DFT results

r²SCAN on a learned potential's paths run on lutetium pyrosilicate (Lu2Si2O7) in C2/m, No. 12, Lu vacancy diffusion, ion charge: 3, path: the easiest that leads in all three directions finished: migration barrier Em for 3D percolation = 3.34 eV
r²SCAN+rVV10 on a learned potential's paths run on Cd8Te7Se in F-43m, No. 216, interstitial Se (Se_{i}) diffusion, path: the easiest that leads in all three directions finished: migration barrier Em for 3D percolation = 0.42 eV
r²SCAN+rVV10 on a learned potential's paths run on Ag2MgSiTe4 in I-42m, No. 121, interstitial Ag (Ag_{i}) diffusion, ion charge: 1, path: the easiest that leads in all three directions finished: migration barrier Em for 3D percolation = 0.24 eV
r²SCAN+U on a learned potential's paths run on perovskite lanthanum titanium trioxide in Pnma, No. 62, O vacancy diffusion, ion charge: -2, path: the easiest that leads in all three directions finished: migration barrier Em for 3D percolation = 1.38 eV
r²SCAN+U on a learned potential's paths run on SrV4O9 in P4/n, Sr migration by the interstitial mechanism, charge: 2, path: the easiest that leads in all three directions finished: migration barrier Em for 3D percolation = 5.58 eV
r²SCAN on a learned potential's paths run on BST50 (BaSrTi2O6) in I4mm, No. 107, O vacancy diffusion, ion charge: -2, path: the easiest that leads in all three directions finished: migration barrier Em for 3D percolation = 0.60 eV
r²SCAN on a learned potential's paths run on YAP (yttrium orthoaluminate), Y vacancy diffusion, ion charge: 3, path: the easiest that leads in all three directions finished: migration barrier Em for 3D percolation = 4.15 eV
r²SCAN+rVV10 on a learned potential's paths run on CdI2-type titanium ditelluride, Te vacancy diffusion, path: the easiest that leads in all three directions finished: migration barrier Em for 3D percolation = 2.61 eV
r²SCAN+rVV10 on a learned potential's paths run on tiemannite (mercuric selenide), interstitial Se (Se_{i}) diffusion, path: the easiest that leads in all three directions finished: migration barrier Em for 3D percolation = 0.09 eV
r²SCAN on a learned potential's paths run on Sr2MgS3 in Pnma, Mg migration by the vacancy mechanism, charge: 2, path: the easiest that leads in all three directions finished: migration barrier Em for 3D percolation = 4.28 eV
r²SCAN on a learned potential's paths run on Sc5Ge2Te2 in Cmce, No. 64, Sc vacancy diffusion, path: the easiest that leads in all three directions finished: migration barrier Em for 3D percolation = 1.86 eV
r²SCAN+U on a learned potential's paths run on rutile MoO2 in P42/mnm, O migration by the vacancy mechanism, path: the easiest that leads in all three directions finished: migration barrier Em for 3D percolation = 1.18 eV
r²SCAN on a learned potential's paths run on wurtz-kesterite copper zinc silicon sulfide, interstitial Cu (Cu_{i}) diffusion, ion charge: 1, path: the easiest that leads in all three directions finished: migration barrier Em for 3D percolation = 0.21 eV
r²SCAN on a learned potential's paths run on ZrPt in Cmcm, No. 63, Pt vacancy diffusion, path: the easiest that leads in all three directions finished: migration barrier Em for 3D percolation = 3.39 eV
r²SCAN on a learned potential's paths run on Ti4GeSi7 in I212121, No. 24, Si vacancy diffusion, path: the easiest that leads in all three directions finished: migration barrier Em for 3D percolation = 0.72 eV
r²SCAN on a learned potential's paths run on ilmenite-type zinc metasilicate, interstitial Zn (Zn_{i}) diffusion, ion charge: 2, path: the easiest that leads in all three directions (remark: The barrier in all three directions came out 0.06 eV below that of the easiest path, which can't be so. The two calculations each had a search of their own, and differ in their size corrections or in the hops that they took to DFT, so both are that unsure) finished: migration barrier Em for 3D percolation = 1.79 eV
r²SCAN on a learned potential's paths run on ε-dititanium nitride in P42/mnm, No. 136, N vacancy diffusion, path: the easiest that leads in all three directions finished: migration barrier Em for 3D percolation = 3.27 eV
r²SCAN on a learned potential's paths run on CuAu-ordered Ga2AsP in P-4m2, Ga migration by the vacancy mechanism, charge: 3, path: the easiest that leads in all three directions finished: migration barrier Em for 3D percolation = 2.27 eV
r²SCAN on a learned potential's paths run on LaV3O9 in P21/m, No. 11, interstitial La (La_{i}) diffusion, ion charge: 3, path: the easiest that leads in all three directions finished: migration barrier Em for 3D percolation = 2.47 eV
r²SCAN on a learned potential's paths run on La3YO6 in R-3, No. 148, O vacancy diffusion, ion charge: -2, path: the easiest that leads in all three directions finished: migration barrier Em for 3D percolation = 0.76 eV
r²SCAN+rVV10 on a learned potential's paths run on trigonal tellurium in P3121, No. 152, Te vacancy diffusion, path: the easiest that leads in all three directions finished: migration barrier Em for 3D percolation = 0.76 eV
r²SCAN on a learned potential's paths run on CdZn4Se5 in I-4m2, Zn migration by the interstitial mechanism, charge: 2, path: the easiest that leads in all three directions finished: migration barrier Em for 3D percolation = 0.88 eV
r²SCAN on a learned potential's paths run on BaRhIn4 in Pmma, No. 51, interstitial In (In_{i}) diffusion, path: the easiest that leads in all three directions finished: migration barrier Em for 3D percolation = 0.42 eV
r²SCAN+U on a learned potential's paths run on rubidium hexafluoronickelate(IV) (Rb2NiF6) in Fm-3m, No. 225, F vacancy diffusion, ion charge: -1, path: the easiest that leads in all three directions finished: migration barrier Em for 3D percolation = 1.60 eV